Calculated properties

When the (221) surface of ScZr2Sb (space group P42/mmc) is calculated with r2SCAN+rVV10, the vacuum work function is 3.49 eV.
When a (111)-oriented surface of tetragonal Sc₂PdCu (space group P4/mmm) is calculated with r2SCAN, the vacuum work function is 3.40 eV.
When a (011̄2)-oriented surface of rhombohedral MoCr₇ (space group R3̄m) is calculated with r2SCAN, the vacuum work function is 4.66 eV.
When a (311)-oriented surface of tetragonal TcPdAl₂ (space group P4/mmm) is calculated with r2SCAN, the vacuum work function is 4.50 eV.
When a (210)-oriented surface of orthorhombic CaPdBi (space group Pnma) is calculated with r2SCAN+rVV10, the vacuum work function is 3.66 eV.
When a (221)-oriented surface of tetragonal Hf₂TiSi₂ (space group P4/mbm) is calculated with r2SCAN, the vacuum work function is 4.02 eV.
We ran r2SCAN on a (112̄1)-oriented surface of hexagonal SmPd₂Al₃ (space group P6/mmm) and found that its vacuum work function is 4.11 eV.
We ran r2SCAN on a (112̄0)-oriented surface of trigonal Fe₂Co₃Si (space group P3̄m1) and found that its vacuum work function is 4.87 eV.